Computed values

transition-state theory on optB88-vdW//r²SCAN+rVV10 run on amorphous Ta2O5 with 4.7×10¹⁴ OH/cm², reaction O-H* + Hf(NMe2)4 → O-Hf(NMe2)3* + HNMe2 (Hf(NMe2)4 = tetrakis(dimethylamido)hafnium) at a full inhibitor layer of (dimethylamino)trimethylsilane (bound by SiMe3(NMe2) + H* → SiC3H9* + C2H7N; 3.9 per nm²), less one molecule per cell,, 1.27 nm² surface unit cell, gas-phase pressure of 10 Pa (remark: not checked against measurements; an unconfirmed saddle; one patch of a glass that a learned potential made; the slab has a lower form; with estimated vibrations) finished: Arrhenius Ea of the reaction from the adsorbed state at 250 °C = 0.27 eV, log10 k_fwd (k_fwd in s⁻¹, adsorbed reactant) at 250 °C = 7.2, log10 of the reverse rate constant in s⁻¹ at 250 °C = 11.3, log10 of the reactive uptake coefficient at 250 °C = -4.6
r²SCAN+rVV10 run on Al0.75Sc0.25N with 16.7% cation-site La doping in the layered-hexagonal (h-BN-type) phase, layers held planar, 0% biaxial strain relative to the wurtzite phase's (0001) plane, one Al28Sc12La8N48 SQS cell finished: average effective coordination number of N = 3.1, mean interatomic distance from N to its bonded neighbors = 1.921 Å